ωB97M-V//ωB97X-D3(BJ) predicts that the gas-phase dissociation Ta(NH2)5⁺ → Ta(NH2)4 + NH2⁺ (remark: not checked against measurements) has a fragmentation energy at 0 K of 7.01 eV.
r²SCAN predicts that a Zn atom (bonded to 5 O; to 4 O without the defect; 3.62 Å from the defect) at an O vacancy holding one H (charge +1; as H on metal; the missing O was bonded to 1 In, 1 Ga and 1 Zn; nearest metals Ga at 1.8 Å, In at 2.1 Å, Zn at 2.5 Å, Ga at 2.8 Å and Zn at 3.4 Å) in amorphous phase of In-Ga-Zn-O with 1:2:1 cation stoichiometry (remark: such values missed their lab check; a learned potential made the glass) has a nuclear quadrupole coupling constant C_Q of ⁶⁷Zn of -11.9 MHz and a ηQ of 0.45.
optB88-vdW//r2SCAN+rVV10 gives tetrakis(dimethylamido)hafnium adsorbed on a full inhibitor layer of butanoic acid (bound by nPrCOOH → C4H7O* + O* + ½ H2; 4.0 per nm²), less one molecule per cell, on bare W(110) surface (lateral cell area: 1.48 nm²) (remark: not checked against measurements) a ΔE_ads for the molecularly adsorbed state (negative = stable) of -1.52 eV.
RPBE gives an interfacial Si dangling bond (O₂Si back-bonds) at the Si(001)/SiO2 interface, structural model 2 (0.9 Å into the amorphous SiO2 from interface 1, total charge 0, reaction: Si• + HF → Si-F + H) (remark: one path at one site in one model; a route with other bond changes is lower; the released atom ends up bonded, not free; an end point may not be fully relaxed; more than one step, with one saddle converged; not checked against measurements) a barrier for the forward reaction of 0.85 eV.
DD-r2SCAN predicts that a Te dopant on an O site in monoclinic hafnium(IV) oxide in P2_1/c (4-fold Hf-coordinated O site, mean distance 2.20 Å, total magnetic moment 1 μB for q = +3 and 0 μB for q = +2, metastable configuration for q = +2) (remark: it has rearranged away from the named sites; one charge is never the lowest (negative U); such values missed their lab check) has a spectral width of the emission at T = 0 K (e⁻ capture, initial q = +3) of 0.56 eV.
RPBE gives a S dopant on an Al site in B2 nickel monoaluminide in Pm-3m (remark: not checked against measurements) a principal value of the isotropic elastic dipole tensor, P (positive = expansive) of 1.3 eV.
r2SCAN+rVV10 predicts that layered hexagonal (held flat) GaN (clamped to the wurtzite phase's (0001) plane at +1% biaxial strain) has an effective coordination of Ga atoms of 3.1, a mean Ga bond length of 1.857 Å, an effective coordination of N atoms of 3.1 and a mean N bond length of 1.857 Å.
HSE06+D3(BJ)//r2SCAN+rVV10 predicts that Ir_2/h-BN monolayer (best structure from the search, no reaction with the substrate) (remark: the same calculation in r2SCAN+rVV10 missed its lab check) has an Eb/n relative to isolated adatoms (positive = attractive) of 1.54 eV, an energy required to detach a single atom from the cluster onto the bare surface as an isolated adatom of 3.08 eV and a binding energy per atom relative to free atoms (positive = bound) of 2.32 eV.